Computed values

- orthorhombic VCrO4: r2SCAN+rVV10 largest local moment 2.33 Bohr magnetons, saturation magnetic polarisation Js 0.00 T, energy by which FM order is favored over the best competing order -19 meV per magnetic atom [lab value: ordered moment 2.1 μB (VCrO4 type, for Cr, neutron diffraction)]